Q: What does the study of adsorption in BEEF-vdW (on RPBE's structures) give for orthorhombic PbPd₂Sm(001) (Pmma)?
A: The BEEF-vdW uncertainty in the adsorption energy of CH₃ is 0.30 eV.